Relaxed structures from a DFT study of these cases:
- a Si vacancy with added H near the interface of amorphous SiO2 on amorphous InGaZnO4
- a Si vacancy near the interface of amorphous SiO2 on amorphous InGaZnO4

They can include metastable forms and reference structures, such as a clean host or a free molecule. Learned potentials proposed many of the starting structures, and made any amorphous part.

A periodic cell (Ga20HIn20O150Si34Zn20, charge +4, net moment 1 μB), relaxed in HSE06:
245
Lattice="11 0 0 0 11 0 0 0 26.3236" pbc="T T T"
Si 9.34 10.089 0.014
O 4.76 10.319 0.011
O 7.645 9.99 0.12
O 9.816 0.541 0.37
Zn 8.902 2.135 0.439
O 6.754 1.917 0.451
Zn 0.444 5.832 0.511
O 1.553 7.516 0.493
O 4.66 3.749 0.56
Ga 6.287 0.167 0.687
O 2.131 2.531 0.707
O 2.125 10.456 0.826
In 5.391 5.812 0.868
O 9.541 6.07 0.952
O 6.633 7.479 1.078
O 10.014 9.047 1.089
In 8.607 7.624 1.805
Ga 0.89 8.768 1.843
Zn 3.011 3.894 1.932
O 9.123 3.263 2.005
In 1.875 1.043 2.173
O 1.073 4.789 2.153
O 6.008 10.845 2.46
O 4.302 5.451 2.646
Zn 4.577 9.448 2.675
Ga 10.706 3.666 2.783
O 2.678 8.493 2.811
Zn 7.834 2.534 3.143
O 10.941 7.571 3.077
O 5.997 2.899 3.245
O 0.677 10.289 3.155
O 0.455 2.084 3.35
O 3.125 2.547 3.41
O 3.456 10.97 3.376
O 8.123 8.614 3.567
Zn 3.651 7.027 3.702
Ga 5.529 4.58 3.787
Zn 0.805 5.987 3.788
Zn 7.427 10.388 3.762
O 6.986 5.696 3.856
In 4.97 1.272 3.999
O 8.498 1.013 4.144
Ga 2.205 9.832 4.104
O 5.09 8.3 4.25
O 10.31 4.613 4.397
In 10.557 0.673 4.591
Zn 6.825 7.498 4.75
In 9.902 8.292 4.723
O 2.361 6.243 4.944
Ga 2.429 2.224 5.107
O 6.213 10.989 5.246
In 8.389 5.015 5.256
O 4.749 4.651 5.448
O 1.541 0.631 5.479
O 7.264 3.32 5.746
O 2.55 9.126 5.72
O 9.875 10.071 5.71
O 8.576 7.016 5.788
O 4.088 1.809 5.891
Zn 5.05 9.434 5.921
O 1.755 3.648 6.09
O 0.158 7.293 6.125
In 7.767 1.28 6.213
Zn 10.821 3.785 6.181
Ga 3.086 4.981 6.227
O 9.996 1.995 6.356
Ga 1.923 7.573 6.46
Ga 5.634 3.653 6.798
O 6.171 8.08 6.923
O 9.449 4.905 7.226
In 2.003 10.573 7.278
O 3.106 6.471 7.399
Ga 9.913 6.789 7.41
O 4.212 10.229 7.544
Ga 4.459 1.059 7.624
O 6.081 1.921 7.591
Zn 9.814 10.049 7.633
O 3.9 3.979 7.756
O 6.49 5.005 7.821
O 7.785 10.802 7.876
Zn 5.258 6.623 7.956
Ga 7.375 8.91 8.02
O 8.729 2.353 8.222
O 9.116 8.289 8.224
O 1.657 8.71 8.238
Zn 10.621 1.808 8.313
O 0.259 0.022 8.413
O 2.748 1.332 8.408
Ga 8.017 4.11 8.435
Ga 2.535 3.149 8.605
O 0.312 6.311 8.717
O 0.706 3.381 8.869
Ga 6.919 1.093 9.228
In 2.233 7.04 9.378
O 4.398 7.594 9.466
Ga 10.787 4.834 9.593
O 5.077 0.666 9.691
In 4.681 9.609 9.661
O 7.008 2.995 9.809
O 8.937 4.982 9.831
O 6.758 8.962 9.759
Zn 0.83 9.59 9.911
O 3.377 3.155 10.36
Zn 5.297 3.789 10.398
O 6.073 5.66 10.746
O 2.814 10.142 10.744
O 7.667 0.484 10.843
O 3.167 5.886 10.82
In 3.132 1.15 10.905
O 10.262 10.198 10.87
Ga 7.857 5.878 11.022
In 8.31 9.475 11.049
O 1.258 8.007 11.149
Ga 4.706 6.79 11.234
O 9.828 2.319 11.337
O 0.455 4.988 11.343
Zn 2.379 4.348 11.537
O 8.692 7.368 11.628
In 7.831 2.386 11.724
Ga 10.608 0.713 11.848
O 1.281 1.526 12.008
O 4.686 8.563 12
O 5.813 2.82 12.181
Zn 10.701 3.624 12.434
O 7.86 4.602 12.501
In 0.216 6.826 12.502
In 2.595 8.893 12.611
O 3.691 1.485 12.988
H 8.666 4.901 13.01
O 4.634 5.825 13.202
O 7.355 9.328 13.212
Ga 5.536 9.598 13.321
Si 5.202 1.898 13.402
O 9.857 10.906 13.42
O 5.947 0.439 13.497
O 2.46 4.238 13.471
O 2.178 6.885 13.507
O 9.974 5.469 13.643
Zn 8.366 7.714 13.587
O 10.256 8.25 13.736
O 1.287 9.987 13.753
O 8.285 2.014 13.897
In 6.194 4.614 13.941
Si 3.154 5.655 13.947
Zn 7.889 0.101 14.03
In 1.935 2.139 13.971
O 10.879 2.755 14.114
Si 10.763 9.739 14.161
O 4.085 9.339 14.441
O 7.344 6.346 14.602
O 5.393 2.897 14.651
Si 9.482 2.485 14.894
Si 9.609 5.357 15.228
O 8.955 3.909 15.49
O 3.492 5.627 15.529
O 8.378 6.419 15.627
O 10.339 9.909 15.731
O 2.244 2.153 15.918
Si 4.014 9.755 16.019
O 9.81 1.481 16.102
O 10.885 5.684 16.119
O 5.418 10.503 16.28
O 2.763 10.653 16.432
O 7.907 10.817 16.354
Si 9.534 10.978 16.623
Si 3.485 5.029 17.027
O 3.967 8.446 16.966
Si 2.487 1.122 17.099
O 4.547 3.841 17.119
Si 6.535 0.184 17.209
O 6.298 1.772 17.343
O 1.963 4.661 17.447
Si 0.549 5.434 17.565
O 3.784 1.505 18.005
Si 5.011 2.555 17.977
O 1.235 1.01 18.102
O 4.025 6.146 18.09
O 0.878 6.934 18.125
O 9.903 10.815 18.165
Si 4.213 7.696 18.343
O 10.497 4.657 18.496
O 8.573 7.887 18.664
O 6.565 10.535 18.683
Si 10.925 0.778 18.993
O 5.535 8.166 19.139
O 10.1 2.136 19.245
O 8.445 6.893 19.309
O 5.427 3.067 19.45
O 2.916 8.119 19.457
Si 1.357 7.344 19.584
Si 10.29 3.646 19.753
Si 5.915 9.632 19.838
O 0.405 8.433 20.245
O 4.416 10.073 20.33
O 0.335 0.064 20.373
O 3.128 3.844 20.414
O 1.657 6.078 20.483
O 0.624 3.668 20.634
Si 4.714 3.803 20.69
O 9.049 4.113 20.68
O 5.146 5.365 20.842
Si 3.479 8.924 20.934
Si 1.853 4.568 21.061
Si 0.653 9.737 21.203
O 6.774 9.675 21.177
O 2.22 9.592 21.61
O 4.124 7.706 21.737
O 4.999 3.013 22.055
Si 5.032 6.386 22.087
Si 8.821 3.942 22.277
O 6.513 6.902 22.364
O 7.566 2.984 22.552
O 1.97 4.752 22.644
O 10.843 9.704 22.559
Si 6.8 10.323 22.704
O 6.104 0.781 22.761
O 8.92 7.993 22.787
O 10.2 3.427 22.935
Si 6.14 2.371 22.997
O 8.542 5.376 23.026
O 8.381 10.571 22.975
Si 7.872 6.852 23.199
Si 9.462 9.432 23.32
O 4.382 5.599 23.352
O 6.135 9.333 23.765
Si 2.921 5.086 23.895
O 5.792 2.765 24.532
Si 10.583 3.466 24.512
O 2.345 6.38 24.692
O 0.737 2.374 24.786
O 2.96 3.726 24.781
O 7.587 6.929 24.797
O 9.729 9.446 24.901
O 2.976 0.944 25.121
O 10.898 4.947 25.126
O 2.819 9.118 25.059
O 9.127 3.2 25.219
Si 2.234 2.39 25.411
In 8.702 5.267 25.613
In 6.186 8.458 25.582
Si 2.746 7.604 25.68
Si 3.151 10.5 25.884
Si 5.959 3.2 26.08
O 4.299 7.296 26.143
O 6.86 4.561 26.254

A periodic cell (Ga20HIn20O150Si34Zn20, charge +2, net moment 1 μB), relaxed in HSE06:
245
Lattice="11 0 0 0 11 0 0 0 26.3236" pbc="T T T"
Si 9.273 10.101 0.042
O 4.702 10.332 0.025
O 7.581 9.984 0.15
O 9.724 0.562 0.391
O 6.688 1.92 0.415
Zn 8.822 2.168 0.513
O 4.609 3.768 0.542
Zn 0.411 5.832 0.512
O 1.529 7.514 0.495
Ga 6.234 0.176 0.683
O 2.109 2.528 0.7
O 2.071 10.452 0.821
In 5.353 5.819 0.851
O 9.507 6.075 0.946
O 6.606 7.477 1.064
O 9.975 9.065 1.109
In 8.576 7.624 1.809
Zn 2.996 3.89 1.93
Ga 0.89 8.774 1.851
O 9.076 3.279 2.08
O 1.06 4.786 2.144
In 1.877 1.043 2.178
O 6.007 10.837 2.461
O 4.305 5.454 2.646
Zn 4.585 9.43 2.681
Ga 10.696 3.665 2.795
O 2.695 8.493 2.815
O 10.961 7.561 3.078
O 5.98 2.894 3.189
O 0.688 10.275 3.166
O 0.438 2.068 3.321
Zn 7.842 2.583 3.324
O 3.121 2.535 3.397
O 3.47 10.964 3.361
O 8.135 8.601 3.578
Zn 3.662 7.027 3.72
Zn 7.446 10.378 3.746
Ga 5.547 4.575 3.765
Zn 0.827 5.979 3.804
O 7.006 5.69 3.869
In 5 1.255 3.983
Ga 2.221 9.84 4.12
O 8.531 0.973 4.156
O 5.113 8.286 4.256
O 10.337 4.618 4.408
In 10.592 0.668 4.61
In 9.93 8.28 4.73
Zn 6.85 7.486 4.781
O 2.388 6.227 4.953
Ga 2.486 2.209 5.12
O 6.242 10.965 5.236
In 8.41 5.017 5.29
O 4.779 4.624 5.431
O 1.603 0.604 5.455
O 7.31 3.259 5.611
O 2.568 9.103 5.723
O 9.927 10.052 5.723
O 8.61 7.015 5.791
O 4.153 1.801 5.879
Zn 5.098 9.412 5.928
O 1.797 3.64 6.061
O 0.196 7.281 6.134
In 7.824 1.24 6.223
Zn 10.866 3.774 6.187
Ga 3.128 4.966 6.238
O 10.061 1.978 6.337
Ga 1.957 7.559 6.498
Ga 5.675 3.604 6.755
O 6.232 8.054 6.924
O 9.494 4.893 7.216
In 2.064 10.553 7.286
O 3.152 6.45 7.405
Ga 9.983 6.761 7.442
O 4.265 10.195 7.535
Ga 4.534 1.024 7.637
O 6.151 1.902 7.55
O 3.954 3.954 7.745
O 6.58 4.97 7.717
Zn 9.879 10.023 7.652
O 7.849 10.781 7.869
Zn 5.354 6.577 7.988
Ga 7.437 8.886 8.026
O 8.784 2.347 8.194
O 9.179 8.266 8.228
Zn 10.681 1.794 8.305
O 1.724 8.686 8.264
O 0.323 0.009 8.401
O 2.809 1.311 8.352
Ga 8.066 4.103 8.473
Ga 2.604 3.112 8.625
O 0.395 6.277 8.715
O 0.769 3.365 8.83
Ga 6.988 1.064 9.247
In 2.321 7.006 9.414
O 4.475 7.555 9.467
O 5.145 0.641 9.635
Ga 10.867 4.804 9.616
In 4.755 9.573 9.687
O 7.078 2.967 9.764
O 9.018 4.984 9.822
O 6.826 8.97 9.754
Zn 0.909 9.573 9.947
O 3.425 3.116 10.361
Zn 5.366 3.779 10.452
O 6.168 5.628 10.678
O 7.743 0.449 10.846
O 3.275 5.831 10.841
O 2.923 10.134 10.766
O 10.325 10.204 10.843
In 3.245 1.138 10.998
In 8.387 9.429 11.081
Ga 7.954 5.74 11.156
O 1.373 7.995 11.167
O 9.893 2.335 11.331
O 0.536 4.954 11.339
Ga 4.82 6.743 11.26
Zn 2.407 4.303 11.552
In 7.879 2.373 11.743
O 8.659 7.34 11.664
Ga 10.671 0.736 11.842
O 1.379 1.438 12.004
O 5.801 2.614 12.023
O 4.801 8.545 11.976
Zn 10.42 3.8 12.501
O 7.971 4.434 12.48
In 0.425 6.782 12.566
In 2.705 8.905 12.649
O 3.748 1.473 13.086
O 4.864 5.81 13.234
O 7.425 9.265 13.292
Ga 5.614 9.586 13.326
Si 5.287 1.9 13.391
O 9.92 10.861 13.378
O 6.015 0.419 13.49
O 2.637 4.216 13.47
O 2.395 6.865 13.471
Zn 8.462 7.649 13.629
O 10.351 5.406 13.692
O 10.35 8.212 13.709
O 1.349 9.94 13.799
O 8.345 1.931 13.906
Si 3.36 5.623 13.935
In 1.952 2.155 13.969
In 6.552 4.688 14.021
Zn 7.943 0.051 14.055
O 10.908 2.682 14.054
Si 10.811 9.71 14.151
O 4.13 9.334 14.397
O 5.592 2.971 14.554
O 8.048 6.128 14.769
Si 9.544 2.43 14.883
Si 9.487 5.359 15.06
O 9.005 3.861 15.44
O 3.603 5.631 15.52
O 10.28 9.87 15.698
O 2.207 1.919 15.914
Si 4.105 9.676 16.011
O 9.862 1.445 16.113
O 10.412 5.925 16.242
O 5.405 10.623 16.175
O 7.888 10.858 16.368
O 2.786 10.424 16.521
Si 9.522 10.952 16.622
O 4.352 8.352 16.858
Si 3.366 5.08 17.022
O 6.306 6.58 17.018
Si 2.471 0.919 17.115
O 4.243 3.738 17.143
Si 6.487 0.229 17.192
O 1.761 4.905 17.241
H 7.205 6.784 17.273
O 6.226 1.816 17.352
Si 0.307 5.572 17.546
Si 5.092 7.299 17.828
O 3.752 1.358 18.023
Si 4.876 2.515 17.976
O 1.218 0.847 18.123
O 3.981 6.145 18.081
O 0.537 7.013 18.233
O 9.868 10.734 18.163
O 10.431 4.586 18.479
O 6.473 10.508 18.63
O 8.628 7.608 18.703
Si 10.894 0.687 19.007
O 5.707 8.052 19.14
O 10.077 2.065 19.198
O 5.312 3.057 19.433
O 2.563 8.16 19.524
Si 10.261 3.57 19.724
O 8.577 6.998 19.724
Si 1.149 7.389 19.666
Si 5.836 9.561 19.781
O 4.322 9.951 20.198
O 0.247 0.027 20.421
O 3.058 3.945 20.408
O 1.379 6.032 20.487
O 0.163 8.388 20.466
O 0.578 3.558 20.638
Si 4.639 3.827 20.672
O 9.011 4.03 20.657
O 5.18 5.347 20.828
Si 3.304 8.85 20.791
Si 1.73 4.575 21.053
O 6.673 9.711 21.147
Si 0.595 9.721 21.294
O 4.034 7.682 21.655
O 2.173 9.612 21.652
O 4.905 3.01 22.032
Si 4.961 6.411 22.026
Si 8.758 3.934 22.25
O 6.434 6.938 22.375
O 7.483 3.007 22.547
O 1.867 4.736 22.647
O 10.808 9.793 22.68
Si 6.718 10.333 22.67
O 6.029 0.796 22.762
O 8.865 8.019 22.792
Si 6.054 2.385 22.973
O 10.114 3.417 22.957
O 8.491 5.395 22.953
O 8.301 10.582 22.957
Si 7.815 6.864 23.164
O 4.302 5.597 23.289
Si 9.393 9.464 23.336
O 6.077 9.357 23.766
Si 2.858 5.083 23.858
O 5.714 2.793 24.51
Si 10.52 3.465 24.525
O 2.303 6.368 24.694
O 0.681 2.381 24.801
O 2.909 3.725 24.76
O 7.545 6.915 24.773
O 9.613 9.449 24.927
O 2.919 0.94 25.114
O 10.842 4.954 25.122
O 2.775 9.116 25.059
O 9.081 3.206 25.267
Si 2.189 2.394 25.402
In 8.659 5.283 25.604
In 6.163 8.459 25.56
Si 2.712 7.598 25.668
Si 3.101 10.499 25.878
Si 5.903 3.21 26.057
O 4.269 7.299 26.125
O 6.816 4.563 26.241

A periodic cell (Ga20HIn20O150Si34Zn20, charge -2, net moment 1 μB), relaxed in HSE06:
245
Lattice="11 0 0 0 11 0 0 0 26.3236" pbc="T T T"
O 6.903 4.585 0.016
O 4.414 7.303 0.014
O 4.829 10.364 0.001
O 7.717 10.043 0.117
O 9.84 0.644 0.226
O 6.757 1.925 0.44
Zn 0.533 5.829 0.532
Zn 8.868 2.175 0.612
O 1.645 7.512 0.603
Ga 6.334 0.175 0.735
O 2.164 2.523 0.715
O 4.691 3.807 0.656
O 9.657 6.124 0.939
O 2.23 10.494 0.89
O 10.159 9.171 1.043
O 6.859 7.522 1.055
In 5.61 5.835 1.223
In 8.847 7.722 1.8
Zn 2.892 3.955 1.954
Ga 0.983 8.809 1.968
O 9.016 3.339 2.114
O 0.994 4.791 2.174
In 1.931 1.085 2.253
O 6.05 10.758 2.481
O 4.036 5.441 2.666
Zn 4.571 9.443 2.787
Ga 10.638 3.673 2.866
O 2.697 8.563 2.922
O 10.903 7.622 3.13
O 0.346 2.031 3.216
O 5.879 2.788 3.152
O 6.643 5.599 3.159
O 0.759 10.342 3.18
O 3.536 0.007 3.462
O 3.019 2.615 3.453
Zn 7.807 2.72 3.453
O 8.18 8.681 3.467
Ga 5.309 4.438 3.69
Zn 3.559 7.028 3.785
Zn 7.542 10.426 3.78
Zn 0.717 5.985 3.875
In 5.135 1.155 4.114
O 8.551 1.012 4.156
Zn 6.781 7.3 4.157
O 5.099 8.232 4.295
Ga 2.224 9.971 4.273
O 10.344 4.602 4.482
In 10.619 0.696 4.644
In 9.772 8.214 4.865
O 2.304 6.204 4.992
Ga 2.601 2.22 5.208
O 8.246 6.886 5.336
O 6.361 10.893 5.312
O 7.33 3.241 5.378
O 4.808 4.733 5.431
O 1.705 0.617 5.47
In 8.373 4.95 5.689
O 9.973 10.034 5.735
O 2.443 9.073 5.794
O 4.319 1.972 5.882
Zn 5.349 9.283 6.063
O 10.096 2.013 6.231
O 0.046 7.174 6.192
In 7.972 1.278 6.326
O 1.936 3.602 6.287
Zn 10.96 3.8 6.261
Ga 3.177 5.063 6.299
Ga 1.797 7.569 6.57
Ga 5.628 3.545 6.683
O 6.389 8.102 7.227
O 9.679 4.941 7.289
O 4.311 10.237 7.425
In 2.183 10.522 7.443
O 6.272 1.976 7.47
O 6.835 4.818 7.512
O 2.891 6.416 7.481
Zn 10.025 9.962 7.711
Ga 4.75 0.988 7.758
Ga 10.184 6.685 7.781
O 4.103 4.044 7.862
O 8.02 10.765 7.977
O 9.24 8.209 8.144
Zn 10.534 1.8 8.198
Zn 5.876 6.564 8.249
O 2.969 1.393 8.254
O 1.533 8.631 8.275
Ga 7.553 8.967 8.326
O 0.391 0.107 8.359
Ga 2.519 3.171 8.429
O 8.654 2.235 8.464
O 0.667 3.327 8.745
Ga 7.88 3.9 8.793
O 0.427 6.19 9.018
Ga 7.335 1.096 9.412
O 4.466 7.75 9.356
O 5.499 0.584 9.516
In 2.353 7.037 9.485
Ga 10.804 4.618 9.801
O 8.954 4.893 9.899
In 4.846 9.685 9.922
O 6.742 3.01 10.019
O 6.266 5.796 10.047
Zn 5.005 4.026 10.115
O 6.964 9.015 10.061
Zn 0.94 9.577 10.089
O 3.092 3.163 10.249
O 2.832 10.312 10.273
O 3.54 5.762 10.671
O 10.231 10.154 10.688
In 2.763 1.233 10.799
Ga 4.945 6.928 10.995
O 8.13 0.671 11.068
Ga 7.841 5.914 11.171
O 9.121 7.189 11.304
O 1.475 7.989 11.286
O 0.644 4.952 11.396
Ga 10.154 0.832 11.536
O 9.8 2.677 11.457
In 8.547 9.192 11.538
Zn 2.606 4.454 11.723
O 1.006 1.286 11.87
In 7.761 2.696 11.931
O 4.447 8.654 11.941
O 4.89 3.771 12.129
O 6.374 6.981 12.262
In 10.97 6.843 12.37
O 7.593 4.663 12.549
O 6.098 1.518 12.719
Zn 10.865 3.72 12.732
O 3.497 1.576 12.864
In 2.59 8.647 13.003
Si 4.847 2.44 13.06
O 9.771 0.063 13.248
O 7.177 9.559 13.165
O 10.174 8.524 13.3
Ga 5.721 8.474 13.367
Zn 7.523 0.356 13.546
In 5.845 5.206 13.496
O 4.082 6.23 13.46
O 2.243 4.32 13.611
O 10.288 5.349 13.682
O 1.256 10.163 13.821
In 1.614 1.356 13.897
O 1.71 6.972 13.923
Si 10.623 9.882 13.972
O 8.223 2.052 14.112
Si 2.737 5.728 14.225
O 10.899 2.513 14.285
O 5.148 3.262 14.494
O 4.205 9.084 14.504
O 6.39 7.072 14.622
Si 9.459 2.482 15.05
Si 10.044 5.319 15.27
H 4.71 3.198 15.358
O 9.131 3.988 15.578
O 10.22 9.979 15.558
O 2.526 1.624 15.681
O 3.221 5.611 15.792
O 9.469 6.677 15.832
Zn 7.729 6.992 16.005
O 0.428 5.053 16.105
Si 4.264 9.527 16.069
O 5.442 10.646 16.15
O 9.646 1.472 16.313
Si 9.485 10.904 16.638
O 2.923 10.214 16.66
O 7.891 10.613 16.687
Si 2.623 0.787 17.021
O 4.682 8.306 17.011
O 4.517 3.701 17.061
Si 3.534 5.006 17.234
Si 6.487 0.133 17.277
O 6.332 1.747 17.417
O 6.71 6.621 17.451
Si 0.664 5.155 17.674
O 1.301 0.908 17.936
O 3.821 1.345 17.984
Si 4.985 2.453 17.997
O 2.153 4.559 17.95
Si 5.377 7.235 18.011
O 10.073 10.579 18.107
O 4.273 6.054 18.21
O 0.618 6.702 18.192
O 10.584 4.319 18.54
O 6.235 10.5 18.74
Si 0.084 0.549 18.909
O 10.225 1.841 19.348
O 5.73 8.005 19.418
O 5.291 2.992 19.482
O 2.529 7.967 19.544
Si 1.093 7.216 19.632
Si 10.386 3.364 19.818
Si 5.735 9.544 19.932
O 0.639 10.834 20.234
O 0.075 8.267 20.336
O 4.195 9.826 20.358
O 3.133 4 20.593
O 1.259 5.944 20.603
O 9.087 3.83 20.676
O 0.677 3.424 20.784
Si 4.704 3.762 20.761
Si 3.25 8.616 20.845
O 5.377 5.223 20.922
Si 1.748 4.537 21.191
Si 0.596 9.553 21.193
O 6.591 9.823 21.262
O 4.019 7.466 21.679
O 2.079 9.235 21.764
O 4.956 2.899 22.09
Si 5.052 6.302 22.08
Si 8.804 3.87 22.265
O 6.47 6.95 22.427
O 10.696 9.861 22.468
O 7.525 2.958 22.611
O 1.898 4.776 22.776
O 8.541 5.382 22.808
O 8.893 8.015 22.762
Si 6.682 10.329 22.811
O 6.019 0.783 23.029
O 10.147 3.391 23.014
Si 6.094 2.382 23.106
O 8.267 10.573 23.052
Si 7.887 6.824 23.154
O 4.402 5.49 23.341
Si 9.399 9.465 23.302
O 6.074 9.276 23.841
Si 2.955 5.054 23.959
O 5.769 2.901 24.595
Si 10.587 3.466 24.575
O 0.756 2.376 24.801
O 3.004 3.668 24.798
O 2.49 6.336 24.844
O 7.674 6.857 24.759
O 9.747 9.454 24.869
O 2.977 0.911 25.118
O 10.942 4.957 25.129
O 2.903 9.078 25.161
O 9.162 3.226 25.339
Si 2.252 2.359 25.434
In 6.25 8.418 25.642
In 8.727 5.275 25.708
Si 2.875 7.578 25.832
Si 3.219 10.498 25.932
Si 5.961 3.259 26.168
Si 9.401 10.162 26.298
